Q: What does r²SCAN shifted to the HSE06 gap give for LaAuO2 (P6_3/mmc, no. 194)?
A: The refractive index at long wavelengths is 2.14, the electronic permittivity is 4.59, the refractive index at 589 nm is 2.22, the birefringence at long wavelengths is 0.047, the birefringence at 589 nm is 0.071 and the Abbe number is 19.

Task: estimate the r²SCAN+rVV10 result for C4H6B12Cs2I12N2 (C2/m).
Answer: field gradient Vzz (Cs) 6.56 ×10²¹ V/m², field gradient's asymmetry (Cs) 0.40, quadrupole coupling size (Cs) 0.544 MHz, highest NQR line (Cs) 0.115 MHz, field gradient Vzz (N) -7.29 ×10²¹ V/m² and field gradient's asymmetry (N) 0.00

Q: What does r2SCAN give for Ca2ZnGa (P4/mmm, no. 123)?
A: The nearest neighbours (Ca–Ga) is 3.16 Å and the nearest neighbours (Ca–Zn) is 3.16 Å.

Q: What does r2SCAN give for Pb6Sb6S17 (P21212)?
A: The nearest neighbours (S–S) is 2.08 Å, the nearest neighbours (Sb–S) is 2.42 Å and the nearest neighbours (Pb–S) is 2.82 Å.

Task: estimate the r²SCAN+rVV10 result for GaSiS3 (P-31m, no. 162).
Answer: energy above hull 107 meV/atom, cohesive energy 4.07 eV/atom and density 3.23 g/cm³

Task: estimate the r²SCAN+U result for CaScPuO6 (P-31c, no. 163).
Answer: other spins edge below the valence band top 0.10 eV and other spins edge above the conduction band bottom 0.20 eV

Task: estimate the r2SCAN result for BaH6F8 (P-62c, no. 190).
Answer: mean electron effective mass 0.59 m_e

Q: What does r2SCAN give for Sc2Ni (Pnma, no. 62)?
A: The permittivity at 633 nm (ε1) is 1.9 and the permittivity at 633 nm (ε2) is 19.

Q: What does r2SCAN give for Ba3La2UN6 (C2/m)?
A: The electron mass (at 7° from the normal to the bc plane) is 0.56 m_e, the electron mass (at 7° from c) is 0.75 m_e and the electron mass (along b) is 0.90 m_e.

Task: estimate the r2SCAN result for TmMo2SbO9 (C2/c, no. 15).
Answer: electrons per atom (filled shells, Tm 5d) 1.1, band centre from the valence band top (filled shells, Tm 5d) -3.51 eV, electrons per atom (filled shells, Mo 4d) 3.4, band centre from the valence band top (filled shells, Mo 4d) -4.30 eV, electrons per atom (filled shells, Sb 5s) 1.5 and band centre from the valence band top (filled shells, Sb 5s) -5.58 eV

Q: What does r²SCAN+U give for ZnScCrO4 (Imma, no. 74)?
A: The field gradient Vzz (Zn) is -0.39 ×10²¹ V/m², the field gradient's asymmetry (Zn) is 0.32, the quadrupole coupling size (Zn) is 1.15 MHz, the highest NQR line (Zn) is 0.338 MHz, the field gradient Vzz (Sc) is -2.10 ×10²¹ V/m² and the field gradient's asymmetry (Sc) is 0.77.

Q: What does r²SCAN shifted to the HSE06 gap give for TlAgPuS3 (Cmcm, no. 63)?
A: The calculated onset above band gap is 0.40 eV, the onset of direct absorption at 10 per μm is 1.46 eV, the direct absorption at 589 nm is 21 per μm and the efficiency of an ideal solar cell 0.5 μm thick by direct absorption is 19.5 %.